At the ωB97X-D3(BJ) level, the transition state of the gas-phase oxidative addition IrCp(CO) + HCl → IrHCpCl(CO) (triplet path) shows a length of the breaking Cl–H bond of 1.89 angstrom, a bond order (Mayer) of the Cl–H bond undergoing cleavage of 0.25, a length of the developing iridium–chlorine bond of 2.89 angstrom, a Mayer bond order of the forming Ir-Cl bond of 0.35, a length of the developing iridium–hydrogen bond of 1.64 angstrom and a Mayer bond order of the forming Ir-H bond of 0.69.
At the DD-RSH-CAM level, Mg on Hf's site in HfZrO4 (space group P-1) (an ordered alloy) shows a (0/2-) transition level above the valence band of 2.04 eV and a (0/2-) transition level below the conduction band of 4.47 eV.
At the r²SCAN level, Ce-substituted Hf$_{0.5}$Zr$_{0.5}$O$_2$ (monoclinic, P21/c) with a Ce cation fraction of 6.25% (epitaxially strained to the (111) plane of the polar phase at 0% biaxial strain, in its own lowest-energy orientation, single Hf$_{15}$Zr$_{15}$Ce$_2$O$_{64}$ SQS) (remark: not checked against measurements; the monoclinic phase is strongly distorted) shows an average low-frequency dielectric constant at constant strain of 29.9, a strain-clamped static permittivity along the film normal, long axis at ~55° and twofold axis at ~55° to the normal, normal within its acute angle of 24.8, an ε$_∞$ (mean) of 4.82, a smallest principal component of the clamped static dielectric tensor of 17.8, an intermediate principal clamped static permittivity ε^S of 26.2 and a highest principal static relative permittivity at constant strain of 45.8.
According to r2SCAN+rVV10, Pca2₁ Hf$_{0.5}$Zr$_{0.5}$O$_2$ with 6.25% Mn on cation sites, compensated by vacancies on 3.12% of O sites (fully relaxed, single Hf$_{15}$Zr$_{15}$Mn$_2$O$_{62}$ SQS) has a Mn effective coordination number of 5.4, a mean interatomic distance from Mn to its bonded neighbors of 2.163 angstrom, a Hf effective coordination number of 6.6, a mean interatomic distance from Hf to its bonded neighbors of 2.124 angstrom, a Zr effective coordination number of 6.6 and a mean interatomic distance from Zr to its bonded neighbors of 2.139 angstrom.
According to transition-state theory on rev-vdW-DF2//r2SCAN+rVV10, the reaction Si-H* + SiMe3(NMe2) → Si-SiMe3* + HNMe2 (SiMe3(NMe2) = (dimethylamino)trimethylsilane) on α-cristobalite SiO2(101) with 4.9 Si-H per nm² (1.63 nm² cell, gas at 10 Pa) (remark: this method missed its lab check on sticking probabilities; with estimated vibrations) has a common logarithm of the forward reaction rate coefficient (per second, from the adsorbed state) at 250 °C of -7.5.
At the RPBE//rev-vdW-DF2 level, the elementary step CNH* → NH* + C* on RhAl(110) with mixed Al/Rh termination (remark: not checked against measurements) shows a reaction energy relative to isolated adsorbed species, without coadsorbate interactions of 1.27 eV.
According to harmonic transition-state theory on RPBE//rev-vdW-DF2, the reaction NH$_3$* + O* → NH$_2$* + OH* on the Co(0001) surface (remark: a lower minimum lies just before the saddle) has a lg(k$_f$/s⁻¹) at 200 °C, site-normalised, unit coverages of 3.4, a lg(k$_f$/s⁻¹) at 300 °C, site-normalised, unit coverages of 5.1 and a lg(k$_f$/s⁻¹) at 400 °C, site-normalised, unit coverages of 6.2.
According to r²SCAN, the Σ61 (650)[001] symmetric tilt grain boundary in diamond-cubic Si (remark: not checked against measurements; may depend on the cell's size) has an ideal work of separation referenced to relaxed pristine surfaces of 2.79 J/m2.
At the r²SCAN level, a single interstitial V atom in a-W$_2$N (geometry-optimized from the largest cavities, site average) (remark: not checked against measurements; a learned potential made the glass; the glass settled further at some sites) shows a solution energy relative to bulk V of -0.91 eV.
According to CCSD(T)//ωB97X-D3(BJ), gas-phase abstraction from MoF$_5$ by CH$_3$ to form MoF$_4$ and CH$_3$F (remark: the same calculation in ωB97M-V missed its lab check on activation energies; a large T1 diagnostic; its basis overbinds saddles with such heavy atoms, so the barrier is probably too low) has a transition-state enthalpy relative to the separated reactants at 298 K for the triplet pathway of 60.2 kJ/mol.
At the B2GP-PLYP-D3(BJ)//ωB97X-D3(BJ) level, the gas-phase ion-pair formation e⁻ + SiMe(OEt)2 → SiMe(OEt)⁺ + OEt⁻ + e⁻ (remark: not checked against measurements) shows a thermochemical threshold at 0 K of 9.47 eV.
According to optB88-vdW//rev-vdW-DF2, RhO(MeCp) adsorbed on Rh(211) (remark: the same calculation in rev-vdW-DF2 missed its lab check) has an E$_{form}$ using solid Rh and CH$_4$, H$_2$O and H$_2$ gases as references of 4.71 eV.